First-principles data

When PdSe2 [Pa-3] (+1.8% shear strain between [110] and [001]) is calculated with r²SCAN+SOC, the energy relative to the unstrained cell is 0.604 meV/atom and the shear stress is 0.523 GPa.
When Ni8CoFe3 [Cmmm] (biaxial ε∥ = +1.5%, (001) plane) is calculated with PET-OMat-S (machine-learned potential), the energy relative to the unstrained cell is 3.693 meV/atom and the mean in-plane stress, positive in tension is 3.428 GPa.
When In2Al6As6BiSb [Cm] (+3% shear strain between [100] and [010]) is calculated with MACE-MPA-0+D3(BJ) (machine-learned potential), the energy relative to the unstrained cell is 1.562 meV/atom and the shear stress is 0.647 GPa.
We ran rev-vdW-DF2 on PdN2F14 [I4/m] (+4.5% biaxial strain in the (001) plane, other dimensions held) and found that its energy relative to the unstrained cell is 5.216 meV/atom and its mean in-plane stress, positive in tension is 1.365 GPa.
When HfSiO4 [F-43m] (uniaxially strained by -2.4% along [110]) is calculated with AM05, the energy relative to the unstrained cell is 2.722 meV/atom and the uniaxial stress, positive in tension is -1.554 GPa.
When PbZrO3 [R-3] (+1.5% uniaxial strain along [0001], other dimensions held) is calculated with SevenNet-0 (machine-learned potential), the energy relative to the unstrained cell is 0.169 meV/atom and the uniaxial stress, positive in tension is 0.165 GPa.
We ran MACE-MPA-0 (machine-learned potential) on stannite-type SnCdCu2Te4 (biaxial ε∥ = +2.4%, (110) plane) and found that its energy relative to the unstrained cell is 8.004 meV/atom and its mean in-plane stress, positive in tension is 1.676 GPa.
When AlMg2SbN4 [Pmn21] (uniaxial ε_[001] = +1.5%, ε⊥ = 0) is calculated with PET-OMat-S+D3(BJ) (machine-learned potential), the energy relative to the unstrained cell is 2.050 meV/atom and the uniaxial stress, positive in tension is 3.534 GPa.